Calculated properties

Q: What does PBE+U give for silver mercury iron fluoride (AgHgFeF₆) (No. 163)?
A: The calculated E_CBM − E_VBM over the mesh k-points only (may exceed the true E_g, taken as 0 if below 0.1 eV) is 1.00 eV.

Q: What does PBE+U give for strontium erbium cobalt oxide (Sr₄Er₂Co₆O₁₃) (No. 69) (remark: 4f levels left out)?
A: The calculated E_CBM − E_VBM over the mesh k-points only (may exceed the true E_g, taken as 0 if below 0.1 eV) is 1.48 eV.

Q: What does r²SCAN give for Ca₂MnSi₂O₇ (No. 113)?
A: The calculated E_CBM − E_VBM over the mesh k-points only (may exceed the true E_g, taken as 0 if below 0.1 eV) is 3.03 eV.

Task: estimate the PBE+U result for lead aluminum vanadium oxide (Pb₄AlV₃O₁₃) (No. 160).
Answer: calculated E_CBM − E_VBM over the mesh k-points only (may exceed the true E_g, taken as 0 if below 0.1 eV) 1.30 eV

Q: What does PBE+U give for harmunite (calcium ferrite)?
A: The calculated E_CBM − E_VBM over the mesh k-points only (may exceed the true E_g, taken as 0 if below 0.1 eV) is 2.11 eV.

Q: What does PBE give for tungsten nickel phosphide (W₂NiP₃) (No. 12)?
A: The calculated E_CBM − E_VBM over the mesh k-points only (may exceed the true E_g, taken as 0 if below 0.1 eV) is 0.00 eV.

Task: estimate the PBE+U result for strontium thallium chromium fluoride (SrTlCr₂F₁₁) (No. 87).
Answer: calculated E_CBM − E_VBM over the mesh k-points only (may exceed the true E_g, taken as 0 if below 0.1 eV) 1.83 eV

Q: What does r²SCAN give for Cu2MnZrF8 (I-4)?
A: The calculated E_CBM − E_VBM over the mesh k-points only (may exceed the true E_g, taken as 0 if below 0.1 eV) is 0.92 eV.

Q: What does PBE give for ZrCr₂Pd₉ intermetallic (No. 139)?
A: The calculated E_CBM − E_VBM over the mesh k-points only (may exceed the true E_g, taken as 0 if below 0.1 eV) is 0.00 eV.

Task: estimate the PBE+U result for Ni2V3SbO8 (C2).
Answer: calculated E_CBM − E_VBM over the mesh k-points only (may exceed the true E_g, taken as 0 if below 0.1 eV) 0.95 eV

Q: What does PBE give for praseodymium manganese boride (Pr₄Mn₃B₆) (No. 166) (remark: 4f levels left out)?
A: The calculated E_CBM − E_VBM over the mesh k-points only (may exceed the true E_g, taken as 0 if below 0.1 eV) is 0.00 eV.

Task: estimate the r²SCAN result for potassium iron nickel fluoride (K₃Fe₂NiF₉) (No. 123).
Answer: calculated E_CBM − E_VBM over the mesh k-points only (may exceed the true E_g, taken as 0 if below 0.1 eV) 0.00 eV

Task: estimate the PBE result for Cr5B2P (I4/mcm).
Answer: calculated E_CBM − E_VBM over the mesh k-points only (may exceed the true E_g, taken as 0 if below 0.1 eV) 0.00 eV

Q: What does PBE give for TaMoMn₄ intermetallic (No. 194)?
A: The calculated E_CBM − E_VBM over the mesh k-points only (may exceed the true E_g, taken as 0 if below 0.1 eV) is 0.00 eV.

Q: What does PBE+U give for Ba₅V₂SbO₁₀ (No. 8)?
A: The calculated E_CBM − E_VBM over the mesh k-points only (may exceed the true E_g, taken as 0 if below 0.1 eV) is 1.17 eV.

Q: What does PBE+U give for Gd₄Ni₂Sn₅ intermetallic (No. 12)?
A: The calculated E_CBM − E_VBM over the mesh k-points only (may exceed the true E_g, taken as 0 if below 0.1 eV) is 0.00 eV.

Task: estimate the r²SCAN result for Ca2FeSi2O7 (P-421m).
Answer: calculated E_CBM − E_VBM over the mesh k-points only (may exceed the true E_g, taken as 0 if below 0.1 eV) 0.82 eV

Q: What does PBE give for Mg3V9FeSi5 (P-62m)?
A: The calculated E_CBM − E_VBM over the mesh k-points only (may exceed the true E_g, taken as 0 if below 0.1 eV) is 0.00 eV.

Q: What does PBE give for Hf₉Mo₃CrCo intermetallic (No. 194)?
A: The calculated E_CBM − E_VBM over the mesh k-points only (may exceed the true E_g, taken as 0 if below 0.1 eV) is 0.00 eV.

Task: estimate the r²SCAN result for beryllium cobalt iron oxide (Be₃CoFe₈O₁₆) (No. 115).
Answer: calculated E_CBM − E_VBM over the mesh k-points only (may exceed the true E_g, taken as 0 if below 0.1 eV) 0.00 eV

Q: What does PBE give for lanthanum nickel carbide (LaNi₁₂C₆) (No. 166)?
A: The calculated E_CBM − E_VBM over the mesh k-points only (may exceed the true E_g, taken as 0 if below 0.1 eV) is 0.00 eV.

Q: What does r²SCAN give for rubidium thallium chromium fluoride (RbTl₂CrF₆) (No. 225)?
A: The calculated E_CBM − E_VBM over the mesh k-points only (may exceed the true E_g, taken as 0 if below 0.1 eV) is 2.84 eV.

Task: estimate the PBE result for HoVPd intermetallic (No. 189) (remark: 4f levels left out).
Answer: calculated E_CBM − E_VBM over the mesh k-points only (may exceed the true E_g, taken as 0 if below 0.1 eV) 0.00 eV

Q: What does PBE+U give for NaYCr3O8 (P3m1)?
A: The calculated E_CBM − E_VBM over the mesh k-points only (may exceed the true E_g, taken as 0 if below 0.1 eV) is 0.73 eV.

Q: What does r²SCAN give for CsMnGeO4 (Pna21)?
A: The calculated E_CBM − E_VBM over the mesh k-points only (may exceed the true E_g, taken as 0 if below 0.1 eV) is 0.80 eV.

Q: What does PBE+U give for Na₂FeP₂O₇ (No. 113)?
A: The calculated E_CBM − E_VBM over the mesh k-points only (may exceed the true E_g, taken as 0 if below 0.1 eV) is 3.57 eV.

Task: estimate the r²SCAN result for Mn4CrSbO8 (C2).
Answer: calculated E_CBM − E_VBM over the mesh k-points only (may exceed the true E_g, taken as 0 if below 0.1 eV) 0.25 eV

Task: estimate the r²SCAN result for barium copper manganese fluoride (Ba₂CuMnF₉) (No. 4).
Answer: calculated E_CBM − E_VBM over the mesh k-points only (may exceed the true E_g, taken as 0 if below 0.1 eV) 0.92 eV

Q: What does PBE+U give for LiMnRhF6 (P42nm)?
A: The calculated E_CBM − E_VBM over the mesh k-points only (may exceed the true E_g, taken as 0 if below 0.1 eV) is 1.74 eV.

Q: What does PBE+U give for strontium manganese tantalum oxide (Sr₃MnTa₂O₉) (No. 164)?
A: The calculated E_CBM − E_VBM over the mesh k-points only (may exceed the true E_g, taken as 0 if below 0.1 eV) is 1.89 eV.

Q: What does r²SCAN give for Na2VGeO5 (P4/nmm)?
A: The calculated E_CBM − E_VBM over the mesh k-points only (may exceed the true E_g, taken as 0 if below 0.1 eV) is 1.12 eV.

Q: What does PBE+U give for Eu₂PbBi₂ intermetallic (No. 72)?
A: The calculated E_CBM − E_VBM over the mesh k-points only (may exceed the true E_g, taken as 0 if below 0.1 eV) is 0.11 eV.